Computed values

formula	symmetry	system	theory	calculated VBM–CBM gap [eV]
Pb3Sn2Si3	Cmm2	under biaxial strain of +1% in the (001) plane	HSE06	0.00